{"formula": "MgLa3Zn4", "sg": "R-3m", "xc": "MS1", "density of electronic states g(E) within roughly 0.2 eV on either side of the Fermi level [states/eV per atom]": 0.757}
{"formula": "monoclinic Na2SrThTe4", "sg": "No. 10", "case": "Cl-on-Te substitution (ClTe) (next to 3 Na, 1 Sr and 2 Th), substituted fraction x = 1/16", "xc": "hybrid DFT (HSE06)", "substitution energy [eV]": -0.28}
{"formula": "hexagonal nickel carbide", "sg": "No. 182", "case": "Cu-on-Ni substitution (CuNi), substituted fraction x = 1/18", "xc": "DFT (r2SCAN)", "a-axis length [Å]": 4.546, "cell parameter along the c axis [Å]": 4.290, "⟨d_NN⟩ (dopant site, 2-fold coordination) [Å]": 1.986, "ΔV/V (per-atom volumes) [%]": 0.598}
{"formula": "β-Mn-type Mo3Al2C", "case": "Zr-on-Mo substitution (ZrMo), substituted fraction x = 1/12", "xc": "DFT (PBEsol)", "density of electronic states g(E) within roughly 0.4 eV on either side of the Fermi level [states/eV per atom]": 0.595}
{"formula": "monoclinic bismuth selenide (100)", "sg": "No. 11", "case": "slab thickness = 21.7 Å", "xc": "hybrid DFT (HSE06)", "computed band gap [eV]": 1.58, "experimental value": "bulk Bi2Se3 (tetradymite, R-3m): band gap = 0.27 eV (298 K)"}
{"formula": "monoclinic Ti3Pd7", "sg": "No. 12", "xc": "DFT (r2SCAN)", "density of electronic states g(E) within roughly 0.2 eV on either side of the Fermi level [states/eV per atom]": 0.675}
{"formula": "tetragonal bismuth niobate (101)", "sg": "No. 88", "case": "slab thickness = 9.6 Å", "xc": "DFT (PBEsol)", "surface energy σ [J/m2]": 0.50}
{"formula": "YbAl2Ge2", "case": "(0001)-oriented film, around 14 angstroms thick, outermost aluminum swapped out for indium", "xc": "DFT (LDA)", "remark": "doubtful", "density of electronic states g(E) within roughly 0.2 eV on either side of the Fermi level [states/eV per atom]": 0.705}
{"formula": "Sc3S2", "sg": "R-3m", "case": "neutral Ar interstitial, 35-atom cell, Sc-rich", "xc": "r²SCAN+D3(BJ)", "E_f [eV]": 3.82}
{"formula": "TlSe-type KInS2", "xc": "PET-OMAD-S (machine-learned potential)", "c44 [GPa]": 8.46, "Poisson's ratio from the Hill-averaged bulk and shear moduli": 0.270, "polycrystalline longitudinal sound velocity [km/s]": 3.436, "v_t (polycrystal) [km/s]": 1.929, "Debye characteristic temperature from elastic data [K]": 219.1}
{"formula": "Hf2S3", "case": "(010)-oriented film, around 11 angstroms thick, outermost sulfur swapped out for selenium", "xc": "hybrid DFT (HSE06)", "computed band gap [eV]": 0.00}
{"formula": "hexagonal La2PtAs2 (10-10)", "sg": "No. 194", "case": "slab thickness = 7.5 Å", "xc": "DFT (PBEsol)", "density of electronic states g(E) within roughly 0.2 eV on either side of the Fermi level [states/eV per atom]": 0.411}
{"formula": "Ti5Al2C3 MAX phase", "case": "Si-on-Al substitution (SiAl), substituted fraction x = 1/8", "xc": "PET-MAD-S 1.6 (machine-learned potential)", "substitution energy [eV]": -0.24}
{"formula": "rhombohedral Sb2Se2Te", "sg": "No. 160", "case": "Br-on-Se substitution (BrSe) (6-fold site), substituted fraction x = 1/14", "xc": "DFT (LDA)", "remark": "doubtful: it includes the strain energy of another functional's geometry", "substitution energy [eV]": -0.06}
{"formula": "Zr5Sb3Se", "sg": "P63/mcm", "case": "Bi substituting for Sb, 1 in 12", "xc": "hybrid DFT (HSE06)", "density of electronic states g(E) within roughly 0.4 eV on either side of the Fermi level [states/eV per atom]": 0.469}
{"formula": "cubic Ba2NiSbO6", "sg": "No. 225", "xc": "DFT (LDA)", "enthalpy of formation [eV atom⁻¹]": -2.19}